According to SCAN+rVV10, NbMoSi3C5 [R3m, #160] has a calculated Eg of 0.0 eV.
According to HSE06, PbZnSSe [R3m, #160] (constrained to the HgZnSSe lattice) has a calculated Eg of 1.1 eV.
According to r²SCAN-L, Ag2WBr6 [R-3, #148] has a calculated Eg of 0.0 eV.
According to PBEsol+DMFT, Mn3Ge [Pm-3m, #221] ([001] axis strained uniaxially by +1.5%) has a calculated Eg of 0.0 eV. As measured, unstrained Mn3Ge (phase not stated) has a band gap of 0 eV (a metal, no gap).
According to r2SCAN, TaCu3 [Pmmn, #59] has a calculated Eg of 0.0 eV.
At the HSEsol level, Ag2SiTe3 [Imm2, #44] (under uniaxial strain of +1.5% in the [100] direction, other dimensions fixed) shows a calculated Eg of 0.0 eV.
At the r2SCAN level, LaIrSiP [P4/nmm, #129] shows a calculated Eg of 0.0 eV.
According to r2SCAN, ScNi2Zn [P4/mmm, #123] (constrained to the TiNi2Zn lattice) has a calculated Eg of 0.0 eV.